First-principles data

formula; space group; case; method; remark; formation energy [eV]
Ti3SiC2; P63/mmc; neutral Si vacancy, removed Si referred to the pure element; r2SCAN+rVV10 on rescaled r2SCAN geometries; not checked against measurements; 2.18